Simulation summary

Si(CH3)(OH)2–OH + H3PO4 (aqueous Si–O cleavage, low-k organosilicate cluster model), 3 further explicit waters, etchant at 1 mol/L, an alternative to the lowest path found, associative path by PBE0-D3(BJ)/SMD//B3LYP-D4 (remark: this method missed its lab check) => Gibbs energy of activation at 25 °C taken as the largest increase from the reactants or any preceding minimum 76.0 kJ mol⁻¹
two-atom system of uncharged Rb and Re in free space, lowest electronic state found, head-on collision, by centre-of-mass energy by scalar-relativistic r²SCAN (remark: not checked against measurements) => r_min(E = 300 eV) 0.941 Å, r_min(E = 1000 eV) 0.694 Å, r_min(E = 3000 eV) 0.512 Å
CuAl (C2/m), Al on Cu's site, site of multiplicity 2 and symmetry 2/m, cell with β = 125° by PBEsol + dilute-defect thermodynamics (remark: not checked against measurements) => effective defect formation energy E_f,eff from the local Arrhenius slope of concentration at 300 °C, stoichiometric compound 0.52 eV, E_f^eff (300 °C, 0.2 at.% excess Al) -0.07 eV, E_f^eff (300 °C, 0.2 at.% excess Cu) 0.92 eV
amorphous HfO2 with 6.7 OH per nm², reaction SiMe3(NHSiMe3) → SiMe3* + NHSiMe3* (SiMe3(NHSiMe3) = hexamethyldisilazane), 1.19 nm² cell by r²SCAN+rVV10 (remark: one patch of a glass that a learned potential made) => Si–O separation at the saddle point for the bond that forms 1.77 Å, N–Hf separation at the saddle point for the bond that forms 2.22 Å, Si–N separation at the saddle point for the bond that breaks 2.44 Å, lower bound for the imaginary normal-mode frequency of the first-order saddle point 108 cm⁻¹
wurtzite Al0.67Sc0.33N(0001) capacitor with short-circuited Al(111) electrodes, 8 cation planes thick, ordered alloy with zigzag chains of the rarer cation, fcc Al strained to fit the film, abrupt single-domain model, with 1/3 H added for each outermost cation at its top interface by TASK on r²SCAN+rVV10 geometries (remark: not checked against measurements; an electrode reconstructed) => difference in average electron barrier height of the two interfaces (polarization up minus down) -0.22 eV
gallium(III) phosphide, P vacancy (V(P)), charge -2, spin 1/2, about C2 symmetry, nucleus: P with 4 Ga at 2.36 to 2.58 Å, 4.01 Å from the atom with the most spin, mean of 2 alike by r²SCAN on HSE06 geometries (remark: this charge is never the stable one) => Voronoi atomic spin population ρ 0.020 electrons
bare NiSi(010), in the setting Pnma, whose b is the shortest axis, C atom (in CH2F; bonded to 2 H and F, and to Si of the surface) of reacted CH2F2 (split into CH2F (on Si) and F (on Si)), coverage 0.89 per nm² by RPBE ΔSCF on r²SCAN+rVV10 geometries (remark: its lab check passed, but had no case like this; the thin slab distorts; the surface is metastable, as it has a lower form; other products may be lower) => C 1s core-electron binding energy (CEBE) from EF on a scale anchored to one measured line 285.44 eV
a-InGaZnO4 (cooling rate 270 K/ps), O atom (bonded to 3 In; 2.89 Å from the defect) at interstitial H (charge +1; as a hydroxyl; nearest metals Ga at 2.4 Å, Ga at 2.6 Å, In at 2.7 Å, In at 2.8 Å and Ga at 2.9 Å) by r2SCAN (remark: not checked against measurements; a learned potential made the glass; without the cell's charged background, about 0.2 eV higher per unit of positive charge; with the core hole its sign may differ) => initial-state chemical shift of the O 1s binding energy from its mean in the defect-free film -0.38 eV, change in the atom's initial-state O 1s binding energy on introducing the defect 0.22 eV
lone Rh adatom on the bare (001) facet of tetragonal W2N (isotypic with β-Mo2N) by transition-state theory on RPBE with rev-vdW-DF2's prefactor (remark: the same calculation in r2SCAN+rVV10 missed its lab check on barriers; the surface is metastable, as it has a lower form) => k_hop per path along the easiest direction (T = 25 °C) 9.9e-10 s⁻¹, k_hop per path along the easiest direction (T = 100 °C) 1.7e-05 s⁻¹, k_hop per path along the easiest direction (T = 250 °C) 1.1 s⁻¹, k_hop per path along the easiest direction (T = 400 °C) 500 s⁻¹
gaseous Rh(CO)(NH3), name: ammine(carbonyl)rhodium by CCSD(T)//ωB97X-D3(BJ) (remark: not checked against measurements) => vertical ionization energy 7.08 eV, vertical electron affinity EA_v 0.82 eV, EA_adiab 1.00 eV, vertical detachment energy (VDE) of the anion 1.07 eV
tantalum disilicide (P6_222, no. 180), Ru substituting for Ta (Ru(Ta)) by r2SCAN (remark: not checked against measurements) => dissolution energy of Ru with elemental bulk Ru and Ta as reference states 0.77 eV
aqueous-phase scission of the silicon–nitrogen bond in Si(NH2)3-N(CH3)2 (a molecular model for SiCN) by HF, 3 further explicit waters, etchant at 1 mol/L, associative path by PBE0-D3(BJ)/SMD//B3LYP-D4 (remark: this method missed its lab check) => Gibbs free energy of association of the separated reactants into the reactant complex at 25 °C -32.0 kJ mol⁻¹, G_rel of the 1st TS (forming Si–F bond, 25 °C, zero at separated reactants) -0.6 kJ mol⁻¹, relative Gibbs energy of the intermediate adduct (25 °C, separated reactants taken as zero) -51.8 kJ mol⁻¹, ΔG_TS2 relative to the free reactants (Si-N breaking, T = 25 °C) -43.9 kJ mol⁻¹, relative free energy of the product complex (PC) at 25 °C, with the sum of the isolated reactants set to zero -99.0 kJ mol⁻¹
Si(CH3)3(OCH(CH2N(CH3)2)(CH3)) adsorbed on Ni(111) by rev-vdW-DF2 (remark: this method missed its lab check) => ΔE_ads (negative for stable adsorption) -1.45 eV, ΔE_form against gas-phase CH4, NH3, H2O, SiH4 and H2 2.96 eV
GaSb (F-43m), extrinsic stacking fault on (111), repeated every 57 Å by HSE06 on r²SCAN geometries (remark: a shift away from the gap comes only from the repetition) => calculated bandgap narrowing 0.000 eV, ΔE_VBM (E_VBM minus that of the perfect crystal) 0.012 eV, conduction band minimum relative to that of the pristine bulk 0.012 eV
SiI2 adsorbed on Ru/Si-terminated CsCl-type RuSi(110) by detailed balance with unit sticking on rev-vdW-DF2 (remark: this method missed its lab check on binding energies; some starts fell apart, so it may be short-lived) => log10 k_des (s⁻¹) at 200 °C -11.1, log10 k_des (s⁻¹) at 300 °C -6.3, log10 k_des (s⁻¹) at 400 °C -2.9
F on O's site in amorphous Ga-Zn oxide (Ga:Zn = 5:1), at an O site originally bonded to Ga at 1.83 Å, Ga at 1.84 Å, Ga at 1.92 Å, Fermi level at the conduction band minimum, against ½F2 and ½O2 by HISS (remark: a learned potential made the glass; not checked against measurements; one site in one model; the ion has left its site, so it's more like an interstitial near a neutral vacancy) => E^f (q = -1) 0.24 eV
the reaction Rh(CH2CHCH2)(CO)2* + H* → Rh(CO)2* + CH3CHCH2* on Al/Rh-terminated RhAl(110) by harmonic transition-state theory on r²SCAN+rVV10//rev-vdW-DF2 (remark: the same calculation in rev-vdW-DF2 missed its lab check on barriers; the saddle is only one stage's, and another may be higher; DFT didn't follow the whole path) => log10 of the forward reaction rate per site in s⁻¹ at unit coverages and 200 °C 3.9, log10 of the forward reaction rate per site in s⁻¹ at unit coverages and 300 °C 5.4, log10 of the forward reaction rate per site in s⁻¹ at unit coverages and 400 °C 6.5, log10 of the site-normalized backward rate constant in s⁻¹ at unit coverages, 300 °C 4.6
product complex (PC) for the ligand exchange IrF6(g) + SiH2Cl2(g) → IrClF5(g) + SiH2ClF(g), quartet by ωB97M-V//ωB97X-D3(BJ) (remark: not checked against measurements; strong spin-orbit coupling is left out) => ΔH_298 with respect to the isolated reactants -85.6 kJ mol⁻¹
C2H4 adsorbed on Si(111), with one H on each top Si atom, coverage 0.87 per nm², intact by rev-vdW-DF2//r²SCAN+rVV10 (remark: not checked against measurements; at best metastable, as a reacted form is lower in r2SCAN+rVV10) => binding energy to the surface (negative if bound) -0.14 eV
step in which adsorbed CH2CNC and adsorbed O react to give adsorbed CHCNC and adsorbed OH on Ru(10-15) by RPBE//rev-vdW-DF2 (remark: not checked against measurements) => surface reaction energy ΔE, each adsorbate in its own cell 0.59 eV
gas-phase reaction PMe2Br → PMe2 + Br by PBE0-D3(BJ) => r(P-Br), leaving ligand, reactant geometry 2.245 Å, total Wiberg-Mayer bond order to the leaving ligand 0.90, relaxed force constant of the cleaved bond, before cleavage 200 N/m, QTAIM charge of the leaving ligand in the reactant -0.44 e, non-ZPE-corrected dissociation energy to fragments in their unrelaxed geometries 313 kJ mol⁻¹
4H-carborundum, F at an interstitial site adjacent to a Si vacancy (F(i)–V(Si)), 4H polytype, charge -1, spin 1, on the hexagonal site of Si, about Cs symmetry, nucleus: Si with 4 C at 1.82 to 1.90 Å, 1.82 Å from the atom with the most spin by DD-PBE0 on HSE06 geometries => Voronoi atomic spin population ρ 0.009 electrons
β-Ga2O3 (C2/m), P on O's site, on the 4i site with 3 Ga neighbours at a mean 1.87 Å by r²SCAN with HSE06 band edges (remark: an unsure finite-size correction; the host's gap may be too narrow; this method missed its lab check) => trap level Et − Ev (5+/1+) 1.91 eV, trap depth Ec − Et (5+/1+) 2.29 eV
gallium(III) nitride, Se substituting for N (Se(N)), charge +1, no free-carrier scattering, 1e20 defects/cm³ by HSE06 (partly with r²SCAN force constants) + T-matrix and Boltzmann transport (remark: the same calculation in r2SCAN missed its lab check on dopants that give free carriers) => average defect scattering rate of 1 THz phonons from mass contrast alone 0.039 ns⁻¹, average defect scattering rate of 1.5 THz phonons from mass contrast alone 0.21 ns⁻¹, average defect scattering rate of 2 THz phonons from mass contrast alone 0.72 ns⁻¹, average defect scattering rate of 3 THz phonons from mass contrast alone 5.1 ns⁻¹, average defect scattering rate of 4 THz phonons from mass contrast alone 26 ns⁻¹, average defect scattering rate of 6 THz phonons from mass contrast alone 14 ns⁻¹
e + InCl(OH)2 → Cl + In(OH)2+ + 2e (dissociative ionization, gas phase) by B2GP-PLYP-D3(BJ)//ωB97X-D3(BJ) (remark: not checked against measurements) => thermochemical threshold Eth(0 K) 11.42 eV
copper (Fm-3m, no. 225), atomic sulfur adsorbed on the (111) surface, unreconstructed, with the B step (close-packed, with a triangular microfacet), on the vicinal (332) surface with terraces 11.7 Å wide, one S per 7.6 Å of step, with S in the terrace's middle, in an hcp hollow, bonded to 3 Cu of the terrace by PBEsol => Δz above the unrelaxed top layer of the terrace 1.60 Å, d_min(S-Cu) 2.20 Å
gas-phase GaCl2(OSiH3) fragmentation yielding GaCl2 and SiH3O by ωB97M-V//ωB97X-D3(BJ) (remark: not checked against measurements) => bond dissociation energy D_0 4.34 eV
missing oxygen atom in amorphous In-Ga-Zn oxide with In, Ga and Zn in the atomic ratio 1:1:2, 162-atom sample no. 8 by HSE06 (relaxed in HSE06) + transition-state theory with r²SCAN prefactors (remark: a learned potential made the glass; not checked against measurements; corrected for the glass's own relaxation) => defect diffusivity at 100 °C in charge state +2, as log10(D in cm²/s) -15.7, defect diffusivity at 200 °C in charge state +2, as log10(D in cm²/s) -12.8, defect diffusivity at 300 °C in charge state +2, as log10(D in cm²/s) -11.0, defect diffusivity at 400 °C in charge state +2, as log10(D in cm²/s) -9.7
Ge(111), with one H on each top Ge atom, etch step (*Ge)3Ge(OH) + HF(g) → (*Ge)2GeF(OH) + *GeH (HF breaking the Ge-Ge back bond), 1.25 nm² cell by transition-state theory on HSE06-D3(BJ)//r²SCAN+rVV10 (remark: r2SCAN+rVV10 missed its lab check on barriers; a structure isn't fully relaxed) => decadic logarithm of the barrier-crossing frequency per vacant site in s⁻¹ from the gas at 1 Torr and 25 °C -26.1, decadic logarithm of the barrier-crossing frequency per vacant site in s⁻¹ from the gas at 1 Torr and 250 °C -13.6, decadic logarithm of the barrier-crossing frequency per vacant site in s⁻¹ from the gas at 1 Torr and 600 °C -6.9
Sr-doped m-HfO2 (P21/c), 9.38 cat% Sr, with 4.69% compensating O vacancies, stress-free, one quasi-random Hf29Sr3O61 cell by HSE06 (remark: not checked against measurements) => mean optical dielectric constant 4.11
bilayer of H-MoSTe (Te-Mo-S from the bottom) on WSe2 in AbA AcA stacking, sites lettered from the bottom, anions in capitals, strained to a common lattice by optB86b-vdW (remark: not checked against measurements; sensitive to the choice of valence shells) => relative energy with respect to AbA BaB stacking 78.21 meV per unit cell, interlayer gap Δz between the interfacial atomic planes 3.936 Å
gas-phase reaction ZrCl3(OiPr) → ZrCl3 + OiPr by r²SCAN-D4//PBE0-D3(BJ) (remark: not checked against measurements) => BDE at 298 K 478.9 kJ mol⁻¹